{"compound": "Ta₀.₇₂Al₀.₂₈O₂.₂₂ glass", "method": "DFT (r2SCAN)", "remark": "a learned potential made the glass", "total dielectric constant (electronic + ionic)": 13.1}
{"compound": "amorphous As32Se42.2Te25.8", "method": "r2SCAN+D3", "remark": "a learned potential made the glass", "formation energy per atom [eV/atom]": 0.0271}
{"compound": "Ni₀.₅₉N₀.₃₁W₀.₁ glass", "method": "DFT (r2SCAN)", "remark": "a learned potential made the glass", "gravimetric density [g/cm^3]": 8.694, "average number of nearest neighbors per atom": 8.96, "mean nearest-neighbour bond distance [Å]": 2.373, "formation energy per atom [eV/atom]": 0.0855}
{"compound": "Te₀.₅₉Sb₀.₄₁ glass", "method": "r2SCAN with HSE06's shift", "remark": "a learned potential made the glass; this method failed a lab check: Tauc gap, between like materials", "theoretical Tauc optical gap [eV]": 0.662}
{"compound": "amorphous Ge16In13Te71", "method": "r2SCAN with HSE06's shift", "remark": "a learned potential made the glass; this method failed a lab check: Tauc gap, between like materials", "theoretical Tauc optical gap [eV]": 0.647}
{"compound": "amorphous Si19Sb15Te66", "method": "DFT (r2SCAN)", "remark": "a learned potential made the glass", "total dielectric constant (electronic + ionic)": 21.0}
{"compound": "silicon tantalum oxynitride glass (Si₀.₈₃Ta₀.₁₇O₁.₇₃₁N₀.₂₃₆)", "method": "a learned potential", "specific mass [g/cm^3]": 3.218, "number density (ρN) [atoms/nm³]": 67.58, "average cation coordination number": 4.162}
{"compound": "Hf₀.₇₂Mg₀.₂₃Nb₀.₀₅O₁.₇₉ glass", "method": "r2SCAN+rVV10", "remark": "a learned potential made the glass", "gravimetric density [g/cm^3]": 8.127, "Young's modulus E [GPa]": 139, "average cation coordination number": 5.98, "mean nearest-neighbour bond distance [Å]": 2.082, "formation energy per atom [eV/atom]": -3.54}
{"compound": "SiNH glass (atomic ratio Si:N:H = 47:17:36, 2.160 g/cc)", "method": "r2SCAN+rVV10", "remark": "a learned potential made the glass", "Young's modulus E [GPa]": 88.0, "average number of nearest neighbors per atom": 3.73, "mean nearest-neighbour bond distance [Å]": 2.057, "formation energy per atom [eV/atom]": -0.189, "mean normal stress (positive in compression) [GPa]": 2.8}
{"compound": "non-crystalline Fe₀.₅₇B₀.₃₅Nb₀.₀₈", "method": "DFT (r2SCAN)", "remark": "a learned potential made the glass", "gravimetric density [g/cm^3]": 7.187, "average number of nearest neighbors per atom": 11.7, "mean nearest-neighbour bond distance [Å]": 2.423, "formation energy per atom [eV/atom]": -0.0727}
{"compound": "amorphous Zr81Hf14Si5 oxide", "method": "DFT (r2SCAN)", "remark": "a learned potential made the glass", "total dielectric constant (electronic + ionic)": 23.2}
{"compound": "non-crystalline Zr₀.₃₈Mo₀.₂₅Ti₀.₂Si₀.₁₇", "method": "DFT (r2SCAN)", "remark": "a learned potential made the glass", "gravimetric density [g/cm^3]": 6.578, "average number of nearest neighbors per atom": 12.3, "mean nearest-neighbour bond distance [Å]": 2.981, "formation energy per atom [eV/atom]": -0.180}
{"compound": "silicon calcium oxynitride glass (Si₀.₅₁Ca₀.₄₉O₁.₁₅₅N₀.₂₃₇)", "method": "r2SCAN with HSE06's shift", "remark": "a learned potential made the glass", "theoretical Tauc optical gap [eV]": 5.32, "refractive index at a wavelength of 633 nm": 1.731}
{"compound": "Si₀.₅₃Al₀.₂₅Zn₀.₂₂O₁.₆₆ glass", "method": "r2SCAN with HSE06's shift", "remark": "a learned potential made the glass", "theoretical Tauc optical gap [eV]": 4.92, "refractive index at a wavelength of 633 nm": 1.576}
{"compound": "amorphous Co54Ni35Zr11", "method": "DFT (r2SCAN)", "remark": "a learned potential made the glass", "gravimetric density [g/cm^3]": 8.606, "average number of nearest neighbors per atom": 12.3, "mean nearest-neighbour bond distance [Å]": 2.563, "formation energy per atom [eV/atom]": -0.0231}
{"compound": "indium tin oxide glass (Sn/(In+Sn) = 0.31)", "method": "r2SCAN+rVV10", "remark": "a learned potential made the glass", "gravimetric density [g/cm^3]": 6.678, "Young's modulus E [GPa]": 112, "average cation coordination number": 5.69, "mean nearest-neighbour bond distance [Å]": 2.129, "formation energy per atom [eV/atom]": -1.76}